DFT results

Crystal	System	Method	Remark	Result
AlN (0001) face with adsorbed fluorine (F/top-layer Al atomic ratio = 0.75)	C atom (bonded to 3 H and N; C-N 1.52 Å) of intact adsorbed SiMe3(NMe2), at a coverage of 1.00/nm²	r²SCAN+rVV10	the slab has an unscreened polarization field; a bond of the surface opens	shortest C-H bond distance 1.08 angstrom; distance from C to its farthest bonded H neighbor 1.09 angstrom; height relative to the topmost heavy atom of the surface before adsorption 1.2 angstrom
bare, unpassivated (111) Cu2O	C atom (bonded to 3 H and N; one of 2 alike) of intact adsorbed SiMe3(NMe2), at a coverage of 0.81/nm²	r²SCAN+rVV10	another termination may be more stable; the surface is metastable, as it has a lower form	shortest C-H bond distance 1.09 angstrom; distance from C to its farthest bonded H neighbor 1.10 angstrom; bond length d(C-N) 1.49 angstrom; height relative to the topmost heavy atom of the surface before adsorption 2.0 angstrom
bare TiN(100)	C atom (in CH3; bonded to 3 H, and to Ti of the surface; one of 2 alike) of the adsorbed product of the step AlMe2* → AlMe* + Me* (earlier: AlMe3 monomer dissociates at its bond to Me), coverage 0.86 per nm²	r²SCAN+rVV10	the program warned about the relaxation's electronic state; the product may have lower forms	shortest C-H bond distance 1.09 angstrom; distance from C to its farthest bonded H neighbor 1.10 angstrom; length of the C-Ti bond to the substrate 2.14 angstrom; height relative to the topmost heavy atom of the surface before adsorption 2.3 angstrom